First-principles data

| compound | system | method | remark | result |
|---|---|---|---|---|
| amorphous InGaZnO4 with a low mass density of 4.75 g cm⁻³ | O atom (bonded to 2 In and 1 Ga; 3.57 Å from the defect) at an O vacancy holding two H (charge +2; as one H on metal and a hydroxyl; the missing O was bonded to 1 In, 1 Ga and 1 Zn; nearest metals Ga at 1.8 Å, In at 2.1 Å, Zn at 2.6 Å, Ga at 3.1 Å and Zn at 3.8 Å) | LAK on r2SCAN geometries | such values missed their lab check; a learned potential made the glass | ¹⁷O QCC (C_Q) 5.41 MHz |
| a-In–Ga–Zn–O with cation ratio In:Ga:Zn = 3:1:2 | O atom (bonded to 1 In and 2 Ga; 2.77 Å from the defect) at an O vacancy holding two H (charge +2; as one H on metal and a hydroxyl; the missing O was bonded to 2 In, 1 Ga and 1 Zn; nearest metals In at 2.0 Å, In at 2.2 Å, Ga at 2.2 Å, Zn at 2.9 Å and Ga at 3.4 Å) | r2SCAN | such values missed their lab check; a learned potential made the glass | ¹⁷O QCC (C_Q) 5.32 MHz; quadrupolar asymmetry parameter ηQ 0.59 |
| a-In–Ga–Zn–O with cation ratio In:Ga:Zn = 1:2:1 | O atom (bonded to 1 In and 2 Ga; 2.82 Å from the defect) at interstitial H (charge +1; as a hydroxyl; nearest metals Zn at 2.4 Å, In at 2.6 Å, In at 2.6 Å, Ga at 2.9 Å and Ga at 3.0 Å) | r2SCAN | such values missed their lab check; a learned potential made the glass | ¹⁷O QCC (C_Q) 5.53 MHz; quadrupolar asymmetry parameter ηQ 0.17 |
| a-In–Ga–Zn–O with cation ratio In:Ga:Zn = 1:1:2 | O atom (bonded to 2 In, 1 Ga and 1 Zn at 1.90 to 2.25 Å), defect-free, melt-quenched sample 1 | HSE06 on r2SCAN geometries | such values missed their lab check; a learned potential made the glass | ¹⁷O QCC (C_Q) 4.19 MHz |
| amorphous Ga-Zn oxide (Ga:Zn = 1:2) | O atom (bonded to 1 Ga and 2 Zn; 3.81 Å from the defect) at an O vacancy (charge +2; the missing O was bonded to 4 Zn; nearest metals Zn at 2.1 Å, Zn at 2.4 Å, Zn at 2.5 Å, Zn at 2.9 Å and Ga at 3.0 Å) | HSE06 on r2SCAN geometries | such values missed their lab check; a learned potential made the glass; includes a lasting rearrangement of the glass | ¹⁷O QCC (C_Q) 5.44 MHz |
| amorphous In-Ga-Zn oxide (In:Ga:Zn = 4:1:1) | O atom (bonded to 1 In, 1 Ga and 1 Zn; 2.99 Å from the defect) at interstitial H (charge -1; as a hydroxyl; nearest metals In at 2.4 Å, Zn at 2.6 Å, In at 2.8 Å, In at 2.8 Å and In at 3.1 Å) | LAK on r2SCAN geometries | such values missed their lab check; a learned potential made the glass; metals trap two of the electrons, and in HSE06 such forms are almost never as stable as charge +1; includes a lasting rearrangement of the glass | ¹⁷O QCC (C_Q) 3.71 MHz |
| a-In–Ga–Zn–O with cation ratio In:Ga:Zn = 1:1:4 | O atom (bonded to 1 Ga and 2 Zn; to 1 In, 1 Ga and 2 Zn without the defect; 3.85 Å from the defect) at an O vacancy holding two H (charge +2; as one H on metal and a hydroxyl; the missing O was bonded to 4 Zn; nearest metals Zn at 2.0 Å, Zn at 2.3 Å, Zn at 2.3 Å, Zn at 2.3 Å and Zn at 3.5 Å) | r2SCAN | such values missed their lab check; a learned potential made the glass | ¹⁷O QCC (C_Q) 2.19 MHz; quadrupolar asymmetry parameter ηQ 0.43 |
| amorphous In-Ga-Zn oxide (In:Ga:Zn = 1:3:6) | O atom (bonded to 1 In, 2 Ga and 1 Zn; 2.83 Å from the defect) at interstitial H (charge -1; as H on metal; nearest metals Ga at 1.6 Å, Zn at 2.0 Å, Zn at 2.1 Å, Zn at 3.2 Å and Zn at 3.3 Å) | HSE06 on r2SCAN geometries | such values missed their lab check; a learned potential made the glass; usually not the lowest form at this charge | ¹⁷O QCC (C_Q) 3.26 MHz |
| a-In–Ga–Zn–O with cation ratio In:Ga:Zn = 1:3:2 | O atom (bonded to 1 In, 1 Ga and 1 Zn at 1.85 to 2.09 Å), defect-free, melt-quenched sample 2 | LAK on r2SCAN geometries | such values missed their lab check; a learned potential made the glass | ¹⁷O QCC (C_Q) 4.19 MHz |
| a-In–Ga–Zn–O with cation ratio In:Ga:Zn = 10:1:1 | O atom (bonded to 3 In and 1 Zn; 3.96 Å from the defect) at interstitial H (charge +1; as a hydroxyl; nearest metals In at 2.5 Å, In at 2.6 Å, In at 2.6 Å, In at 2.9 Å and In at 3.1 Å) | LAK on r2SCAN geometries | such values missed their lab check; a learned potential made the glass | ¹⁷O QCC (C_Q) -1.37 MHz |
| amorphous indium zinc oxide with an atomic In:Zn ratio of 1:3 | O atom (bonded to 2 In and 2 Zn; 3.66 Å from the defect) at an O vacancy (charge 0; the missing O was bonded to 4 Zn; nearest metals Zn at 1.5 Å, Zn at 1.9 Å, Zn at 2.2 Å, Zn at 2.3 Å and Zn at 3.3 Å) | LAK on r2SCAN geometries | such values missed their lab check; a learned potential made the glass; includes a lasting rearrangement of the glass; the sign means little, as η is near 1 | ¹⁷O QCC (C_Q) 2.97 MHz |
| amorphous In-Ga oxide (In:Ga = 1:1) | O atom (bonded to 1 In and 2 Ga; 3.33 Å from the defect) at interstitial H (charge -1; as a hydroxyl; nearest metals Ga at 2.5 Å, In at 2.6 Å, Ga at 2.8 Å, In at 3.2 Å and In at 3.3 Å) | HSE06 on r2SCAN geometries | such values missed their lab check; a learned potential made the glass; metals trap two of the electrons, and in HSE06 such forms are almost never as stable as charge +1 | ¹⁷O QCC (C_Q) 4.61 MHz |
| amorphous In-Ga-Zn oxide (In:Ga:Zn = 2:1:1) | O atom (bonded to 2 In and 1 Ga; to 3 In and 1 Ga without the defect; 2.69 Å from the defect) at an O vacancy (charge +2; the missing O was bonded to 2 In and 2 Ga; nearest metals In at 2.2 Å, In at 2.5 Å, Ga at 2.5 Å, Ga at 2.6 Å and In at 3.0 Å) | LAK on r2SCAN geometries | such values missed their lab check; a learned potential made the glass; includes a lasting rearrangement of the glass | ¹⁷O QCC (C_Q) 3.18 MHz |
| amorphous gallium zinc oxide with an atomic Ga:Zn ratio of 1:1 | O atom (bonded to 2 Ga and 1 Zn; 3.41 Å from the defect) at an O vacancy holding one H (charge +1; as H on metal; the missing O was bonded to 2 Ga and 2 Zn; nearest metals Zn at 1.6 Å, Zn at 1.9 Å, Ga at 3.1 Å, Zn at 3.1 Å and Ga at 3.2 Å) | LAK on r2SCAN geometries | such values missed their lab check; a learned potential made the glass; includes a lasting rearrangement of the glass | ¹⁷O QCC (C_Q) 4.75 MHz |
| amorphous In-Ga oxide (In:Ga = 1:2) | O atom (bonded to 1 In and 2 Ga at 1.86 to 2.16 Å), defect-free, quenched sample 1 | LAK on r2SCAN geometries | such values missed their lab check; a learned potential made the glass | ¹⁷O QCC (C_Q) 4.89 MHz |
| amorphous In-Ga-Zn oxide (In:Ga:Zn = 1:4:1) | O atom (bonded to 2 Ga and 1 Zn; 3.32 Å from the defect) at interstitial H (charge +1; as a hydroxyl; nearest metals Ga at 2.5 Å, Zn at 2.5 Å, In at 3.0 Å, Ga at 3.4 Å and In at 3.4 Å) | r2SCAN | such values missed their lab check; a learned potential made the glass | ¹⁷O QCC (C_Q) 6.51 MHz; quadrupolar asymmetry parameter ηQ 0.65 |